PSiTi (P4/nmm, No. 129), [110] axis strained uniaxially by +1% by OFR2 => N(E) within ~0.2 eV of E_F 0.358 states/eV per atom
CrNi7 (Fm-3m) by r2SCAN => N(E) within ~0.2 eV of E_F 1.226 states/eV per atom, spin polarization near the Fermi level -27.85 %, largest single-site spin moment (m_max) 2.772 Bohr magnetons